Calculated properties

| Crystal | Space group | Theory | Remark | ΔEf [eV/atom] | experiment |
|---|---|---|---|---|---|
| In2PAs | Pmn21 | PBE | - | -0.25 | - |
| ordered GeS0.25Se0.25Te0.5 | C2/m, No. 12 | PBE | - | -0.15 | - |
| ordered CoGe0.5Si0.5 | P21, No. 4 | vdW-DF-cx | doubtful: it includes the strain energy of another functional's geometry | -0.42 | - |
| ordered In0.5Ga0.5P | Pmmn, No. 59 | PET-OMat-S (machine-learned potential) | - | -0.03 | - |
| Al5N2PAs2 | R3m, No. 160 | PBE | - | -0.49 | - |
| Ag2BiPO6 | R3 | PBE+D3 | doubtful: it includes the strain energy of another functional's geometry | -0.88 | - |
| Nb2TiVO8 | Pmmm, No. 47 | AM05 | doubtful: it includes the strain energy of another functional's geometry | -2.56 | - |
| Fe3Co5 | Pm | AM05 | doubtful: it includes the strain energy of another functional's geometry | 0.04 | - |
| Al4N3P | P3m1 | LDA | doubtful: it includes the strain energy of another functional's geometry | -0.85 | - |
| Mg4Al6O12S | I-43m, No. 217 | AM05 | - | -2.77 | - |
| Na2SrSiS4 | P-42c, No. 112 | PET-MAD-S 1.6 (machine-learned potential) | - | -1.41 | - |
| TiWRuAg | P4mm, No. 99 | PBE | - | 0.04 | - |
| GeInSb3Te7 | P3m1 | PET-OMAD-S (machine-learned potential) | doubtful: it includes the strain energy of another functional's geometry | -0.15 | - |
| KAlSnO4 | P31c | r2SCAN | - | -2.31 | - |
| BeAu4S6 | R-3m, No. 166 | PBE | - | -0.05 | - |
| B4P2AsSb | R3m, No. 160 | PET-OMat-S (machine-learned potential) | - | -0.01 | - |
| Sr2PbZrO6 | Fm-3m, No. 225 | PBEsol | - | -2.53 | - |
| barium fluorohydride | F-43m, No. 216 | SevenNet-l3i5 (machine-learned potential) | - | -2.20 | - |
| AgY3S3TeSe | P-6, No. 174 | PET-OMat-S (machine-learned potential) | - | -1.23 | - |
| cesium manganese trichloride | R3m, No. 160 | PBEsol | - | -1.55 | CsMnCl3 (CsMnCl3-I, rhombohedral, R-3m): formation enthalpy = -228.8 kcal/mol, or -1.984 eV/atom (298 K, solution calorimetry) |
| Hf3N2O3 | Cmc21, No. 36 | PBEsol | - | -2.77 | - |
| Cd2SeTe | R3m | MACE-MPA-0+D3(BJ) (machine-learned potential) | - | -0.45 | - |
| SnSiGe2 | R3m | PET-OMat-S (machine-learned potential) | - | 0.09 | - |
| Ta2NbSi6 | C222, No. 21 | PET-OMat-S (machine-learned potential) | - | -0.49 | - |